Simulation summary

## MgMoO6Te (No. 18)
r2SCAN results
ε∞ (r2SCAN): 4.23

## ordered Ag2Se0.5S0.5 (No. 38)
r2SCAN results
ε∞ (r2SCAN): 7.68

## InLi2NaP2 (No. 122)
r2SCAN results
ε∞ (r2SCAN): 7.31

## BO2Rb (No. 167)
r2SCAN results
ε∞ (r2SCAN): 2.39

## K3Ag3P2 (R-3m)
r2SCAN results
ε∞ (r2SCAN): 7.02

## ZnBeSe2 (Cm)
r2SCAN results
ε∞ (r2SCAN): 6.01

## CsHgP (No. 63)
r2SCAN results
ε∞ (r2SCAN): 5.88

## AlNaTe2 (No. 140)
r2SCAN results
ε∞ (r2SCAN): 6.62

## FI2O5Rb (No. 7)
r2SCAN results
ε∞ (r2SCAN): 3.12

## wolframite-type InO4Ta
r2SCAN results
ε∞ (r2SCAN): 4.49

## Li2AgBiSe3 (Cc)
r2SCAN results
ε∞ (r2SCAN): 7.56

## BrPZn2 (No. 33)
r2SCAN results
ε∞ (r2SCAN): 5.73

## BaLi2S4Si (No. 121)
r2SCAN results
ε∞ (r2SCAN): 4.27

## wurtzite BeS
r2SCAN results
ε∞ (r2SCAN): 4.96

## Sr2GeO4 (Fddd)
r2SCAN results
ε∞ (r2SCAN): 3.05

## Na4P2Sr (No. 166)
r2SCAN results
ε∞ (r2SCAN): 6.60

## NaO8Pa3 (No. 12)
r2SCAN results
ε∞ (r2SCAN): 5.22

## CsSiPTe (C2)
r2SCAN results
ε∞ (r2SCAN): 5.45

## BaScO2(OH) (Pm)
r2SCAN results
ε∞ (r2SCAN): 4.05

## F2Rb (No. 12)
r2SCAN results
ε∞ (r2SCAN): 2.72

## cubic double perovskite AlNbO6Sr2
r2SCAN results
ε∞ (r2SCAN): 4.24

## AlO3Sc (No. 161)
r2SCAN results
ε∞ (r2SCAN): 3.90

## AsF5Tl2 (No. 42)
r2SCAN results
ε∞ (r2SCAN): 3.12

## C3N6Sc2 (No. 12)
r2SCAN results
ε∞ (r2SCAN): 4.29